Simulation summary

ωB97M(2)//PBE0-D3(BJ) predicts that the gas-phase reaction [CdI2]2 → 2 CdI2 (remark: not checked against measurements) has a 298 K dissociation enthalpy of 83.8 kJ mol⁻¹.

r2SCAN-D4//PBE0-D3(BJ) gives the gas-phase reaction [GaMe2I]2 → 2 GaMe2I a 298 K dissociation enthalpy of 93.6 kJ mol⁻¹.

CCSD(T)//PBE0-D3(BJ) predicts that the gas-phase reaction [Zn(OMe)2]2 → 2 Zn(OMe)2 (remark: not checked against measurements) has a 298 K dissociation enthalpy of 185.7 kJ mol⁻¹.

r2SCAN-D4//PBE0-D3(BJ) gives the gas-phase reaction [InCl2(OAc)]2 → 2 InCl2(OAc) (remark: not checked against measurements) a 298 K dissociation enthalpy of 101.6 kJ mol⁻¹.